DFT results

| compound | system | method | remark | computed ΔE_g on doping (host-like band edges) [eV] |
|---|---|---|---|---|
| F-substituted SnO2 (P42/mnm, O-site dopant fraction x = 3.12%, N_F = 1.7×10²¹ cm⁻³) | periodically doped with neutral impurities, r2SCAN cell parameters from before doping, excluding SOC | r²SCAN | the same calculation in HSE06 missed its lab check | -0.077 |
| Si (Fd-3m) with Te on 1.56% of the Si sites (7.7×10²⁰ cm⁻³) | periodic array of neutral dopants, at the undoped r2SCAN lattice, no spin-orbit coupling | HSE06 on r2SCAN geometries | this method missed its lab check | -0.133 |
| rhombohedral InGaZnO4 (R3m) with Mg substituting for 11.1% of the Zn (1.4×10²¹ dopants per cm³) | crystalline, Ga and Zn in distinct layers, ordered neutral dopants, lattice constants fixed at pristine r2SCAN values, SOC neglected | r²SCAN | the same calculation in HSE06 missed its lab check | 0.102 |
| Se-site-doped 2H-WSe2 (P63/mmc) with an atomic ratio As/(Se + As) of 1.56% (5.0×10²⁰ cm⁻³) | bulk layered structure, periodically repeated neutral impurities, r2SCAN+rVV10 lattice of the pure host, spin-orbit coupling not included | TASK on r2SCAN+rVV10 geometries | the same calculation in HSE06 missed its lab check | -0.046 |
| GaAs:Al (F-43m, [Al] = 1.4×10²¹ cm⁻³, 6.25% of the Ga sublattice) | periodically doped with neutral impurities, r2SCAN cell parameters from before doping, excluding SOC | HSE06 on r2SCAN geometries | this method missed its lab check | 0.092 |
| SiGe (F-43m) with C on 1.56% of the Si sites (3.7×10²⁰ cm⁻³) | ordered alloy, periodic array of neutral dopants, at the undoped r2SCAN lattice, no spin-orbit coupling | r²SCAN | the same calculation in HSE06 missed its lab check; other states lie between the host-like edges | -0.004 |
| heavily tin-doped 4H-SiC (P6_3mc) with 1.56% silicon-site substitution (7.6×10²⁰ cm⁻³) | periodic supercell, dopant charge state q = 0, h site next to 4 C, undoped r2SCAN cell parameters, site point group 3m, SOC not included | r²SCAN | the same calculation in HSE06 missed its lab check; another form is close in energy, and other methods may prefer it | -0.003 |
| P-4m2 Si3Ge containing P_Ge substitutional defects at 1.9×10²⁰ cm⁻³ (1.56% of all Ge sites) | ordered-alloy model without spin-orbit coupling, periodic arrangement of neutral dopant atoms, undoped bulk r2SCAN cell dimensions | TASK on r2SCAN geometries | the same calculation in HSE06 missed its lab check | -0.030 |
| InP:Cd (F-43m, [Cd] = 1.2×10²¹ cm⁻³, 6.25% of the In sublattice) | non-SOC calculation, ordered array of charge-neutral dopants, undoped r2SCAN+rVV10 cell parameters | TASK on r2SCAN geometries | the same calculation in HSE06 missed its lab check | -0.018 |
| heavily tin-doped 4H-SiC (P6_3mc) with 0.781% carbon-site substitution (3.8×10²⁰ cm⁻³) | periodic supercell, dopant charge state q = 0, h site next to 4 Si, undoped r2SCAN cell parameters, site point group 3m, SOC not included | TASK on r2SCAN geometries | the same calculation in HSE06 missed its lab check; another form is close in energy, and other methods may prefer it; other states lie between the host-like edges | 0.043 |
| C-doped InP (F-43m, 6.1×10²⁰ cm⁻³, 3.12% of In sites substituted) | periodic array of neutral dopants, at the undoped r2SCAN+rVV10 lattice, site symmetry 3m, no spin-orbit coupling | r²SCAN | not checked against measurements; another form is close in energy, and other methods may prefer it; other states lie between the host-like edges | -0.308 |
| rhombohedral InGaZnO4 (R3m) with W substituting for 11.1% of the Zn (1.4×10²¹ dopants per cm³) | gallium and zinc occupying different crystal layers, neutral dopant superlattice, r2SCAN cell parameters of the undoped host, site symmetry m (C_s), SOC excluded | TASK on r2SCAN geometries | the same calculation in HSE06 missed its lab check | 0.065 |
| β-Ga2O3 (C2/m) with substitutional Cl_O at a concentration of 1.6×10²¹ cm⁻³ (2.78% of O sites) | periodic supercell, dopant charge state q = 0, site next to 3 Ga (1 on tetrahedral sites), undoped r2SCAN cell parameters, site point group m, SOC not included | HSE06 on r2SCAN geometries | this method missed its lab check | -0.162 |
| GaAs:Mg (F-43m, [Mg] = 1.4×10²¹ cm⁻³, 6.25% of the Ga sublattice) | periodically doped with neutral impurities, r2SCAN cell parameters from before doping, excluding SOC | TASK on r2SCAN geometries | the same calculation in HSE06 missed its lab check | 0.104 |
| Sn-doped Ge (Fd-3m, 8.1×10²⁰ cm⁻³, 1.85 at.% substitutional Sn) | neutral dopants on a regular lattice, r2SCAN cell of the dopant-free crystal, SOC off, L valley used for the CBM | TASK on r2SCAN geometries | the same calculation in HSE06 missed its lab check; other states lie between the host-like edges; the band edge that is followed isn't the host's outermost in this method | -0.012 |
| SiGe:Sb (F-43m, [Sb] = 1.5×10²¹ cm⁻³, 6.25% of the Si sublattice) | ordered-alloy model without spin-orbit coupling, periodic arrangement of neutral dopant atoms, undoped bulk r2SCAN cell dimensions | r²SCAN | the same calculation in HSE06 missed its lab check | -0.026 |